Computed values

[HSE06+D3] Bi2Se2Te (space group R3m, No. 160), +2% biaxial strain in the (0001) plane: strain perpendicular to the (0001) plane = -2.051 %
[HSE06] In3Ga5P5As3 (space group Pmm2, No. 25): theoretical minimum direct band gap = 1.400 eV, median optical transition energy = 4.917 eV
[TM] MoCo7 (space group P-6m2): density of states N(E) averaged over approximately EF ± 0.2 eV = 0.837 states/eV per atom, electron spin polarization in an energy window around EF = -41.76 %, largest atomic spin magnetic moment = 1.714 Bohr magnetons
[HSE06] Au2AgCu2In2 (space group C2/m, No. 12): density of states N(E) averaged over approximately EF ± 0.2 eV = 0.221 states/eV per atom